First-principles data

Q: What does r2SCAN meta-GGA give for tetragonal AmCm(PO4)2 (I-4m2)?
A: The P–O nearest-neighbor distance is 1.54 Å, the Am–O nearest-neighbor distance is 2.41 Å and the Cm–O nearest-neighbor distance is 2.41 Å.

Task: estimate the r2SCAN+rVV10 result for triclinic C13H14N2O4 (P-1).
Answer: electron occupation of the 2p subshell per carbon atom 2.6, centre of gravity of the occupied C 2p states with respect to the top of the valence band -5.10 eV, electron occupation of the 1s subshell per hydrogen atom 0.6, centre of gravity of the occupied H 1s states with respect to the top of the valence band -5.65 eV, electron occupation of the 2p subshell per oxygen atom 4.4 and centre of gravity of the occupied O 2p states with respect to the top of the valence band -4.32 eV

Q: What does r2SCAN shifted to the HSE06 gap give for SrEu2Ti2O7 (I4/mmm)?
A: The ordinary-ray index of refraction at a wavelength of 589 nm is 1.29 and the n (E ∥ c, λ = 589 nm) is 1.79.

Task: estimate the r2SCAN meta-GGA result for NaAcP2S6 (P-1).
Answer: n-type DOS effective mass 1.1 m₀, effective density of states for electrons at T = 300 K 2.9e+19 per cm³, gap to the next-higher conduction band 0.21 eV, effective mass of a hole (m*h) 2.6 m₀, hole density-of-states effective mass 4.0 m₀ and valence-band effective DOS at 300 K 2e+20 per cm³

Q: What does r2SCAN shifted to the HSE06 gap give for monoclinic TlY(CO3)2 (C2/c)?
A: The direct optical absorption onset E_onset at 1 μm⁻¹ is 6.09 eV, the calculated absorption onset energy minus bandgap is 0.38 eV, the direct optical absorption onset E_onset at 10 μm⁻¹ is 6.27 eV, the linear absorption coefficient (direct transitions, 589 nm) is 0.00 per μm and the photovoltaic efficiency limit of a 0.5 μm film from direct optical transitions is 0.0 %.

Task: estimate the r2SCAN meta-GGA result for tetragonal LaMg2AuIn (I4mm).
Answer: electron occupation of the 5s subshell per indium atom 1.4, occupied In 5s band center relative to the Fermi level -5.57 eV, electron occupation of the 5p subshell per indium atom 3.0 and occupied In 5p band center relative to the Fermi level -1.70 eV

Task: estimate the r2SCAN meta-GGA result for monoclinic Mn2Pd2PtCu2 (C2/m).
Answer: Mn-3d N(EF) per eV per Mn atom 0.25, Pd-4d N(EF) per eV per Pd atom 0.29, Pt-5d N(EF) per eV per Pt atom 0.31 and Cu-3d N(EF) per eV per Cu atom 0.14

Q: What does r2SCAN+U give for Mn4CrF10 (R-3m)?
A: The avg. spin mag. moment per Cr (own + induced) is 4 Bohr magnetons.

Task: estimate the r2SCAN meta-GGA result for monoclinic Ca2Ag3Ga2 (C2/m).
Answer: volume per atom 21.4 A^3/atom

Task: estimate the r2SCAN meta-GGA result for SrPdZrS3 (P21/m).
Answer: second-order elastic constant C44 39.2 GPa, second-order elastic constant C55 21.7 GPa, second-order elastic constant C66 54.1 GPa, second-order elastic constant C15 -1.7 GPa, second-order elastic constant C25 4.3 GPa and second-order elastic constant C35 12.2 GPa

Task: estimate the r2SCAN meta-GGA result for tetragonal Mn3Al (I4/mmm).
Answer: electron occupation of the 3d subshell per manganese atom 5.7, occupied Mn 3d band center relative to the Fermi level -2.77 eV, electron occupation of the 3p subshell per aluminum atom 2.8 and occupied Al 3p band center relative to the Fermi level -3.31 eV

Q: What does r2SCAN meta-GGA give for hexagonal ordered Sr0.5Ca0.5Pt (P-6m2)?
A: The Bader partial charge averaged over Sr sites is 1.34 e, the Bader partial charge averaged over Ca sites is 1.39 e and the Bader partial charge averaged over Pt sites is -1.37 e.

Q: What does r2SCAN meta-GGA give for orthorhombic Co2RhAl8 (Immm)?
A: The ΔHf is -0.43 eV per atom.

Q: What does r2SCAN meta-GGA give for orthorhombic ScRh2Sn2 (Pmmn)?
A: The wavelength of the reflectance dip is 440 nm and the dip reflectance is 42 %.

Q: What does r2SCAN+rVV10 shifted to the HSE06 gap give for trigonal CsPbBiI6 (P312)?
A: The long-wavelength index of refraction is 2.20, the ε∞ is 4.82, the RI at 589 nm is 2.36, the long-wavelength refractive-index anisotropy is 0.010, the birefringence at a wavelength of 589 nm is 0.024 and the Abbe coefficient is 9.3.

Task: estimate the r2SCAN meta-GGA result for orthorhombic ZrMnFe (Imma).
Answer: imaginary part of the interband dielectric function at 3 eV 14 and imaginary part of the interband dielectric function at 5 eV 10

Task: estimate the r2SCAN+rVV10 result for monoclinic C2H16B9N (P2_1).
Answer: hole effective mass at 12 degrees from the direction perpendicular to the bc plane 3.1 m₀, m*h,b 5.0 m₀ and hole effective mass mh* at 12° from [001] 7.7 m₀

Task: estimate the r2SCAN meta-GGA result for rhombohedral YHfZr2N4 (R3m).
Answer: L* (CIELAB colour) 95, a* -10, CIELAB yellow-blue coordinate b* 30 and CIELAB chroma 31

Q: What does r2SCAN+SOC give for orthorhombic Hf4FeRu3 (Pmmm)?
A: The orbital moment μL of Fe for b-axis magnetisation is 0.006 Bohr magnetons and the Fe orbital magnetic moment (spin quantization axis along c) is 0.010 Bohr magnetons.

Task: estimate the r2SCAN meta-GGA result for tetragonal CaMg8Al4 (I4/mmm).
Answer: minimum Al–Al interatomic distance 2.82 Å, Mg–Al nearest-neighbor distance 2.88 Å, minimum Mg–Mg interatomic distance 2.96 Å and Ca–Mg nearest-neighbor distance 3.49 Å

Task: estimate the r2SCAN meta-GGA result for orthorhombic Sc3Cu4Si4 (Immm).
Answer: L* (CIELAB colour) 71, a* 4, CIELAB yellow-blue coordinate b* 2 and CIELAB chroma 5

Task: estimate the r2SCAN meta-GGA result for cubic Ga4SnBi (F-43m).
Answer: L* (CIELAB colour) 96, a* 0.00, CIELAB yellow-blue coordinate b* 0.00 and CIELAB chroma 0.00

Q: What does r2SCAN meta-GGA give for cubic TiVRuSn (F-43m)?
A: The electron occupation of the 3d subshell per titanium atom is 2.9, the occupied Ti 3d band center relative to the Fermi level is -2.42 eV, the electron occupation of the 3d subshell per vanadium atom is 4.0, the occupied V 3d band center relative to the Fermi level is -2.10 eV, the electron occupation of the 4d subshell per ruthenium atom is 7.5 and the occupied Ru 4d band center relative to the Fermi level is -2.82 eV.

Task: estimate the r2SCAN meta-GGA result for orthorhombic Ag3Au13 (Amm2).
Answer: Bader partial charge averaged over Ag sites 0.28 e and Bader partial charge averaged over Au sites -0.06 e

Q: What does r2SCAN meta-GGA give for MgAg2 (Cmcm)?
A: The volume per atom is 17.7 A^3/atom.

Q: What does r2SCAN meta-GGA give for rhombohedral ScHfNb2C4 (R3m)?
A: The shear modulus is 189 GPa, the modulus of elasticity in tension is 454 GPa, the Poisson ratio (ν) is 0.20, the theoretical density is 8.01 g cm⁻³, the bulk modulus (K) is 252 GPa and the universal elastic anisotropy index is 0.03.

Task: estimate the r2SCAN meta-GGA result for monoclinic La5B2N6 (C2/m).
Answer: ratio of absorption cross-section to particle volume for a small sphere suspended in water at wavelengths of 400 to 700 nm 7.5 μm²/μm³ and ratio of absorption cross-section to particle volume for a small sphere suspended in water at wavelengths of 700 to 1350 nm 5.1 μm²/μm³

Q: What does r2SCAN meta-GGA give for tetragonal Sr2ZrPd3As4 (P-4m2)?
A: The imaginary part of the interband dielectric function at 3 eV is 9.4 and the imaginary part of the interband dielectric function at 5 eV is 8.0.

Task: estimate the r2SCAN meta-GGA result for tetragonal Sr2Au4GaSi3 (P-4m2).
Answer: L* (CIELAB colour) 78, a* -1, CIELAB yellow-blue coordinate b* 3 and CIELAB chroma 3

Q: What does r2SCAN meta-GGA give for CrCo2Zn2 (I4/mmm)?
A: The imaginary part of the interband dielectric function at 0.5 eV is 38, the imaginary part of the interband dielectric function at 0.75 eV is 31, the imaginary part of the interband dielectric function at 1 eV is 29, the imaginary part of the interband dielectric function at 1.25 eV is 27, the imaginary part of the interband dielectric function at 1.5 eV is 22 and the imaginary part of the interband dielectric function at 2 eV is 32.

Task: estimate the r2SCAN meta-GGA result for CaCuW2O8 (P-1).
Answer: W–O nearest-neighbor distance 1.75 Å, Cu–O nearest-neighbor distance 1.89 Å and Ca–O nearest-neighbor distance 2.28 Å

Task: estimate the r2SCAN+rVV10 result for orthorhombic RbYSnS3 (Pnma).
Answer: electric field gradient (EFG) Vzz at tin nuclei -14.2 ×10²¹ V/m² and asymmetry parameter η of the Sn EFG tensor 0.05